Simulation summary

SiH adlayer on the Si-terminated C54 TiSi2(111) surface, periodic surface cell of 1.36 square nanometres | RPBE//rev-vdW-DF2 (remark: not checked against measurements) | average formation energy per adsorbate with respect to SiH4 and H2 gases, 0.7 adsorbates/nm²: 0.19 eV